First-principles data

crystal; case; theory; remark; QTAIM charge on the reacting Si atom at the transition state [e]; QTAIM charge on the reacting I atom at the transition state [e]
α-cristobalite SiO2(101) with 4.9 single silanols per nm²; "reaction O-SiI3* + H2O → O-SiI2(OH)* + HI (co-reactant's ligand exchange; following O-H* + SiI4 → O-SiI3* + HI; the grafted Si is bonded to one O of the surface), 1.63 nm² cell"; r²SCAN+rVV10; charges from the smooth valence density; 2.49; -0.59